- NaLuW2O8 (I-4m2): r²SCAN formation energy from the elements -2.65 eV atom⁻¹
- CuSbF$_7$ (Imma): PBE formation energy from the elements -2.00 eV atom⁻¹